Computed values

formula & symmetry & system & theory & result \\
\hline
SrPbZrVO6 & F-43m & on the lattice of SrCaZrVO6 & vdW-DF-C09 & magnetic moment per atom 0.10 μB per atom \\
InSb$_{4}$Te$_{7}$ & P$\bar{3}$m1 & +1.6% biaxial strain in the (0001) plane & HSE06+D3(BJ) & computed energy gap 0.00 eV \\